First-principles data

Task: estimate the HSE06 on r2SCAN geometries result for a Ga atom (bonded to 4 O; 3.21 Å from the defect) at an O vacancy holding one H (charge -1; as H on metal; the missing O was bonded to 1 Ga and 2 Zn; nearest metals Zn at 1.6 Å, Ga at 1.7 Å, Zn at 2.1 Å, Zn at 2.8 Å and Zn at 3.7 Å) in a-InGaZnO4 (low density, 5.24 g/cc) (remark: such values missed their lab check; a learned potential made the glass; it may ionize in a larger cell; metals trap two of the electrons, and in HSE06 such forms are almost never as stable as charge +1).
Answer: nuclear quadrupole coupling constant C_Q of ⁷¹Ga -11.4 MHz